Within DD-PBE0 on HSE06 geometries, the Au_Sn defect in cassiterite (tin dioxide) (charge 0, spin 1/2, about C2h symmetry, nucleus: Au with 6 O at 2.01 to 2.20 Å, part of the defect and with the most spin) (remark: transition-metal guests' couplings missed their lab check; the orbital term is left out, and may be large) is found to have a ¹⁹⁷Au isotropic hyperfine coupling constant of -89.7 MHz and a dipolar part T of the ¹⁹⁷Au hyperfine coupling (A∥ = a_iso + 2T) of 19.2 MHz.
Sn_Si–Au_Si in silicon (Si) (charge +1, spin 1, about C3v symmetry, nucleus: Au with 3 Si at 2.42 Å and 1 Sn at 2.70 Å, part of the defect and with the most spin) was studied in hybrid DFT (HSE06) (remark: transition-metal guests' couplings missed their lab check; the ground state is unsure; the orbital term is left out, and may be large), where its ¹⁹⁷Au isotropic hyperfine coupling constant equals -34.9 MHz and its dipolar part T of the ¹⁹⁷Au hyperfine coupling (A∥ = a_iso + 2T) equals -10.7 MHz.
Au on Al's site in wurtzite AlN [P63mc] (charge 0, spin 1, about C1 symmetry, nucleus: Au with 4 N at 2.11 to 2.18 Å, part of the defect and with the most spin) was studied in r²SCAN on HSE06 geometries (remark: transition-metal guests' couplings missed their lab check; the orbital term is left out, and may be large), where its ¹⁹⁷Au isotropic hyperfine coupling constant equals -77.3 MHz and its dipolar part T of the ¹⁹⁷Au hyperfine coupling (A∥ = a_iso + 2T) equals -5.91 MHz.
The Au_i defect in gallium nitride (GaN) (charge 0, spin 1/2, about C1 symmetry, nucleus: Au with 2 N at 1.99 to 2.04 Å and 5 Ga at 2.29 to 2.69 Å, part of the defect, 2.29 Å from the atom with the most spin) was studied in PBEsol on HSE06 geometries (remark: transition-metal guests' couplings missed their lab check), where its ¹⁹⁷Au isotropic hyperfine coupling constant equals 19.0 MHz and its dipolar part T of the ¹⁹⁷Au hyperfine coupling (A∥ = a_iso + 2T) equals 0.70 MHz.